Calculated properties

single-layer WSe2, one impact of a neutral 15 eV Ar atom, incident along the normal, aimed at a point 0.1 Å from the highest W atom, on a line that passes 1.84 Å from Se at the top and 1.87 Å from Se at the top, slab at 0 K, depths below the host's highest atom, negative above it by r2SCAN molecular dynamics (remark: one trajectory, not a mean) → depth of the incident particle at 1.3 fs -3.44 Å, depth of the incident particle at 8.9 fs -2.79 Å, depth of the incident particle at 16.7 fs -2.14 Å, depth of the incident particle at 24.9 fs -1.50 Å, depth of the incident particle at 35.9 fs -0.89 Å, depth of the incident particle at 38.7 fs -0.81 Å
amorphous In-Ga-Zn-O (In:Ga:Zn = 1:1:2), O atom (bonded to 1 In, 1 Ga and 1 Zn at 1.83 to 2.11 Å), defect-free, quenched sample 8 by LAK on r2SCAN geometries (remark: such values missed their lab check; a learned potential made the glass) → ¹⁷O C_Q -4.46 MHz
S in place of Al at the NiAl(110)/AlN(000-1) (wurtzite, N-terminated) coincidence interface, one solute atom per 0.93 nm², matched at 8:11 surface cells, rotated by 12.4°, AlN strained by 3.7% and -2.7% by r²SCAN (remark: not checked against measurements; an idealized interface, with no sites tried inside the AlN) → lowest segregation energy, referenced to a substitutional site in bulk NiAl (negative values favour segregation) -2.28 eV
wurtzite gallium mononitride, complex formed by a Ga vacancy defect and Zn incorporated on the Ga sublattice, charge -1, spin 3/2, about C1 symmetry, nucleus: Ga with 4 N at 1.90 to 1.96 Å, 1.9 Å from the atom with the most spin by r2SCAN on HSE06 geometries → ⁶⁹Ga quadrupolar coupling constant C_Q -11.7 MHz, Voronoi spin population of the atom -0.004 electrons
the aqueous cleavage of the Ge-Si bond of GeH2(SiH3)-SiH3 (a cluster model of SiGe) by OH⁻, 6 further explicit waters, etchant at 1 mol/L, direct path with no adduct by ωB97M-V/SMD//B3LYP-D4 (remark: this method missed its lab check) → ΔE_elec of the reactant complex vs. separated reactants -20.6 kJ/mol, electronic energy ΔE of the intermediate (scissile bond broken, incoming group attached to the center) with respect to the free reactants 49.4 kJ/mol, ΔE(TS2, H transfer) relative to separated reactants 77.6 kJ/mol, electronic energy of the product complex relative to the isolated reactants -21.5 kJ/mol
AlN(0001) with a 3:4 ratio of adsorbed F to top-layer Al, surface F atom (bonded to Al, and to Al of the adsorbate; 0.1 Å below the adsorbate-free surface's top heavy atom) beside intact adsorbed AlMe2Cl, coverage 1.00 per nm² by r2SCAN ΔSCF on r2SCAN+rVV10 geometries (remark: its lab check passed, but had no case like this; the slab has an unscreened polarization field; the slab's own field lowers the top's lines by roughly 0.55 eV against the substrate's; at best metastable, as a reacted form is lower; a bond of the surface opens) → F 1s core-level binding energy (CLBE, from the surface's pre-adsorption vacuum level, aligned to one measured peak) 693.58 eV
the transition state of the gas-phase protolysis TaCp(CO)4 + CH3OH → Ta(CH3O)(CO)4 + CpH, singlet path by ωB97X-D3(BJ) → magnitude of the imaginary wavenumber 992 cm-1, total Hirshfeld charge of the reactant 1 fragment 0.02 e
solid Cr(C13H14)(CO)3 (C13H14 has SMILES C=CCC1=C(C)Cc2ccccc21), molecular crystal, space group P21/c, 4 formula units per primitive cell by rev-vdW-DF2 → mean Cr-C bond length 2.100 Å, min. intermol. C-H dist. 2.69 Å, min. intermol. O-H dist. 2.42 Å, shortest intermolecular C···C distance 3.38 Å